Computed values

Q: What does DD-r2SCANH give for KHCO3 (P21/c)?
A: The excess of the least direct gap over the band gap by DD-r2SCANH is 0.00 eV.

Task: estimate the DD-r2SCANH with spin-orbit coupling result for Ba₂B₆O₁₁ (Fdd2).
Answer: excess of the least direct gap over the band gap by DD-r2SCANH 0.00 eV

Q: What does DD-r2SCANH with spin-orbit coupling give for LaSeBr (Pbca)?
A: The excess of the least direct gap over the band gap by DD-r2SCANH is 0.02 eV.

Task: estimate the DD-r2SCANH with spin-orbit coupling result for (H₃O)₂ThBr₆ (P321).
Answer: excess of the least direct gap over the band gap by DD-r2SCANH 0.01 eV

Task: estimate the DD-r2SCANH with spin-orbit coupling result for Cs₂Pt₃Se₄ (Fmmm).
Answer: excess of the least direct gap over the band gap by DD-r2SCANH 0.16 eV

Task: estimate the DD-r2SCANH result for Li₂CrO₄ (Fd3̄m).
Answer: excess of the least direct gap over the band gap by DD-r2SCANH 0.00 eV

Q: What does DD-r2SCANH with spin-orbit coupling give for Mg₂NbN₃ (C2/m)?
A: The excess of the least direct gap over the band gap by DD-r2SCANH is 0.41 eV.

Task: estimate the DD-r2SCANH with spin-orbit coupling result for cubic double perovskite Cs₂AgInBr₆.
Answer: excess of the least direct gap over the band gap by DD-r2SCANH 0.00 eV

Q: What does DD-r2SCANH with spin-orbit coupling give for RbOCN (Pbcm)?
A: The excess of the least direct gap over the band gap by DD-r2SCANH is 0.00 eV.

Task: estimate the DD-r2SCANH with spin-orbit coupling result for Sr2GaTaO6 (C2/m).
Answer: excess of the least direct gap over the band gap by DD-r2SCANH 0.00 eV

Q: What does DD-r2SCANH give for α-AlO(OH)?
A: The excess of the least direct gap over the band gap by DD-r2SCANH is 0.00 eV.

Q: What does DD-r2SCANH with spin-orbit coupling give for CsCu₃Se₂ (P3̄m1)?
A: The excess of the least direct gap over the band gap by DD-r2SCANH is 0.01 eV.

Task: estimate the DD-r2SCANH with spin-orbit coupling result for BiGa(BO3)2 (R-3).
Answer: excess of the least direct gap over the band gap by DD-r2SCANH 0.23 eV

Q: What does DD-r2SCANH with spin-orbit coupling give for Ba₂SbCl (Pnma)?
A: The excess of the least direct gap over the band gap by DD-r2SCANH is 0.00 eV.

Task: estimate the DD-r2SCANH with spin-orbit coupling result for K3SbO4 (Pmn21).
Answer: excess of the least direct gap over the band gap by DD-r2SCANH 0.01 eV

Q: What does DD-r2SCANH with spin-orbit coupling give for Os3As2P4 (Pnnm)?
A: The excess of the least direct gap over the band gap by DD-r2SCANH is 0.32 eV.

Q: What does DD-r2SCANH give for potassium-exchanged natrolite (K₂Al₂Si₃O₁₀·2H₂O)?
A: The excess of the least direct gap over the band gap by DD-r2SCANH is 0.00 eV.

Task: estimate the DD-r2SCANH with spin-orbit coupling result for KNbW₂Se₆ (P6̄2m).
Answer: excess of the least direct gap over the band gap by DD-r2SCANH 0.00 eV

Q: What does DD-r2SCANH with spin-orbit coupling give for PbHfN₂ (P4/nmm)?
A: The excess of the least direct gap over the band gap by DD-r2SCANH is 0.01 eV.

Q: What does DD-r2SCANH with spin-orbit coupling give for AgBr (P4₂/mmc)?
A: The excess of the least direct gap over the band gap by DD-r2SCANH is 0.48 eV.

Q: What does DD-r2SCANH with spin-orbit coupling give for Ir₂MoO₆ (P312)?
A: The excess of the least direct gap over the band gap by DD-r2SCANH is 0.13 eV.

Q: What does DD-r2SCANH with spin-orbit coupling give for ordered Hg₀.₈Cd₀.₂O (C2)?
A: The excess of the least direct gap over the band gap by DD-r2SCANH is 0.06 eV.

Q: What does DD-r2SCANH with spin-orbit coupling give for AgMnO₄ (Cmcm)?
A: The excess of the least direct gap over the band gap by DD-r2SCANH is 0.00 eV.

Q: What does DD-r2SCANH with spin-orbit coupling give for Fr₂PaOF₅ (I4mm)?
A: The excess of the least direct gap over the band gap by DD-r2SCANH is 0.02 eV.

Q: What does DD-r2SCANH with spin-orbit coupling give for cubic Rb₂GeF₆?
A: The excess of the least direct gap over the band gap by DD-r2SCANH is 0.00 eV.

Q: What does DD-r2SCANH with spin-orbit coupling give for Li2ZnSiSe4 (Pc)?
A: The excess of the least direct gap over the band gap by DD-r2SCANH is 0.12 eV.

Q: What does DD-r2SCANH with spin-orbit coupling give for LuMoO₄(OH) (P2₁/c)?
A: The excess of the least direct gap over the band gap by DD-r2SCANH is 0.06 eV.

Q: What does DD-r2SCANH with spin-orbit coupling give for LuOCl (R3̄m)?
A: The excess of the least direct gap over the band gap by DD-r2SCANH is 0.28 eV.

Q: What does DD-r2SCANH with spin-orbit coupling give for cubic perovskite CsHgF₃?
A: The excess of the least direct gap over the band gap by DD-r2SCANH is 2.71 eV.

Task: estimate the DD-r2SCANH with spin-orbit coupling result for LuThNbO6 (Imm2).
Answer: excess of the least direct gap over the band gap by DD-r2SCANH 0.19 eV

Task: estimate the DD-r2SCANH with spin-orbit coupling result for Rb2CdO2 (Pbcn).
Answer: excess of the least direct gap over the band gap by DD-r2SCANH 0.04 eV

Q: What does DD-r2SCANH with spin-orbit coupling give for YAlTe3 (R3m)?
A: The excess of the least direct gap over the band gap by DD-r2SCANH is 0.11 eV.